optB88-vdW run on Y2In3Al3 (Pmmm, no. 47) finished: calculated band gap = 0.0 eV
PET-OMat-S (machine-learned potential) run on B3As2Sb (Imm2, no. 44), under biaxial strain of +1.2% in the (010) plane finished: mean lattice thermal conductivity at 300 K = 217.3 W/(m K), mean lattice thermal conductivity at 300 K with a single isotope of each element = 256.8 W/(m K)
SCAN+rVV10 run on ZrSeS (Cm) finished: energy of mixing from ZrS2 and ZrSe2 in the P63mc structure = 3.693 meV/atom
DFT (LDA) run on Ca2Nb2O7 (Cmc21) finished: calculated smallest direct gap = 3.132 eV
PET-OMat-S (machine-learned potential) run on NiCu (Pm-3m, no. 221), at the lattice parameters of PdCu (remark: without LO-TO splitting) finished: top optical phonon = 175 cm-1
DFT-PBEsol run on BaLaPd2P2 (P-3m1), at 1.5 GPa finished: density of states within about 0.2 eV of the Fermi level = 0.262 states/eV per atom
PET-MAD-S 1.6 (machine-learned potential) run on LaYAgMg (P4mm, no. 99) (remark: doubtful: it relaxed to a cell whose proportions differ from the given one's by over 8%) finished: elastic constant C44 = 26.47 GPa, Poisson's ratio (Hill average) = 0.323, longitudinal speed of sound in a polycrystal = 3.534 km/s, transverse speed of sound in a polycrystal = 1.806 km/s, elastic Debye temperature = 199.7 K
hybrid DFT (HSE06) run on La4In3Ga (R-3m) finished: density of states within about 0.2 eV of the Fermi level = 0.357 states/eV per atom
r2SCAN+D3(BJ) run on Nb2SnS2Se4 (P3m1, no. 156) finished: lowest optical phonon at the zone centre (negative if imaginary) = 22.88 cm⁻¹
r2SCAN+rVV10 run on In2GaF5 (I4mm, no. 107), uniaxial [110] strain of -1% finished: energy relative to the unstrained cell = 0.060 meV/atom, uniaxial stress, positive in tension = -0.100 GPa
DFT-PBEsol run on RbLiF2 (Cmcm, no. 63) finished: bulk modulus = 38 GPa
MACE-MPA-0 (machine-learned potential) run on L12 Pt3Sn (Pm-3m) finished: lowest optical phonon at the zone centre (negative if imaginary) = 81.45 cm⁻¹